Calculated properties

Crystal, Symmetry, Case, Theory, Remark, Result, experimental value
HfSeTe, -, "Nb substituting for Hf in a sheet, 14.3% Nb", GGA-PBEsol, -, "thickness t measured between outermost atomic centres 3.405 Å; ⟨d_NN⟩ (dopant site, 6-fold coordination) 2.708 Å; change in the in-plane area per atom -2.828 %", -
wurtzite gallium(III) arsenide, -, "(10-10)-oriented surface, 6.9 Å thick", GGA-PBE, -, calculated band gap 1.1 eV, GaAs (phase not stated): band gap 1.43 eV (low-temperature grown)
triclinic ordered AlTa0.5Nb0.5N2O, P1, "Va_O^0 defect (next to 1 Al and 1 Ta), supercell of 30 atoms", r²SCAN, -, calculated widest band gap in the vicinity of the Fermi level 1.988 eV; calculated highest occupied to lowest unoccupied eigenvalue gap 1.988 eV, -
kieserite-type MgH2SeO5, -, "S_Se defect, sublattice concentration 1/4", GGA-PBE, -, "lattice parameter a 6.947 Å; length of lattice vector b 8.207 Å; lattice parameter c 7.717 Å; ⟨d_NN⟩ (dopant site, 4-fold coordination) 1.490 Å; ΔV/V (per-atom volumes) -2.143 %", -
monoclinic tantalum vanadium oxide (TaVO5), P21/m, "(010)-oriented surface, 7.5 Å thick", GGA-PBE, -, surface energy 0.5 J m-2, -
tetragonal Ru-Fe-Co-Ni compound Ru2Fe4Co5Ni, I4/mmm, -, PET-OMat-S (machine-learned potential), -, incompressibility 169 GPa, -
trigonal ordered In0.5Al0.5N, P3m1, "In_Al^0 defect, 36-atom supercell, referenced to the pure elements", BLYP, doubtful: it includes the strain energy of another functional's geometry, ΔE_f 3.8 eV, -
MgGa3, P63/mmc, "Pb substituting for Mg, 1 in 6", GGA-PBEsol, -, electronic DOS in a window of about ±0.4 eV centered on the Fermi energy 0.434 states/eV per atom, -
rhombohedral Mg-Y compound MgY2, R32, "La_Y defect (next to 4 Mg and 8 Y), sublattice concentration 1/16", MACE-MPA-0 (machine-learned potential), -, substitutional energy 0.0 eV, -
monoclinic C5 Ge3 Si4 Sn4, Pm, "Va_Si^0 defect (site 2 of 4), supercell of 32 atoms", r²SCAN, -, electronic DOS in a window of about ±0.4 eV centered on the Fermi energy 0.150 states/eV per atom, -
W2Mo2S3Se5, P3m1, "neutral Se vacancy (site 1 of 5), 36-atom cell", LDA, -, calculated widest band gap in the vicinity of the Fermi level 0.347 eV; calculated highest occupied to lowest unoccupied eigenvalue gap 0.024 eV, -
monoclinic silver diphosphide (AgP2), P21/c, "(001)-oriented surface, 7.2 Å thick", r²SCAN+D4, -, electron affinity (EA) 5.0 eV, -
Ba2FeNbO6, P4/mmm, "neutral O vacancy (next to 1 Fe and 1 Nb), 30-atom cell, from the pure elements", GGA-PBEsol, not the ground state, ΔE_f 4.0 eV, -
orthorhombic tin molybdenum sulfide (SnMoS4), Pmmn, "Br_S defect (next to 2 Mo and 1 Sn), sublattice concentration 1/16", PET-OMat-S (machine-learned potential), doubtful: it includes the strain energy of another functional's geometry, substitutional energy -0.4 eV, -
orthorhombic potassium yttrium copper sulfide (KY2CuS4), Cmcm, "N_S defect (next to 4 Y), sublattice concentration 1/16", GGA-PBEsol, -, "lattice parameter a 3.831 Å; length of lattice vector b 13.24 Å; lattice parameter c 13.49 Å; ⟨d_NN⟩ (dopant site, 4-fold coordination) 2.450 Å; ΔV/V (per-atom volumes) -2.552 %", -
rhombohedral Bi1 S1 Sb1 Te2, R3m, "two-dimensional crystal, 2-layer stack", r²SCAN+D3(BJ), doubtful, IP 4.4 eV, -